Calculated properties

According to transition-state theory on r2SCAN+rVV10 (no better than guessing on published processes), the initial uptake of bis(ethylbenzene)molybdenum after the inhibitor trimethoxy(propyl)silane (100 Pa; a full layer wherever it stays) on pristine W(110) compared with an amorphous Si3N4 surface carrying 4.3 NH2 and 4.3 NH groups per nm² (precursor partial pressure 10 Pa) (remark: this method missed its lab check on sticking probabilities; first steps on ideal surfaces, not a film's selectivity; one patch of a glass that a learned potential made; the slab has a lower form; this approach missed its lab check on selectivity) has a log10 of the uptake rate on W(110) over that on Si3N4 (150 °C) of -2.4.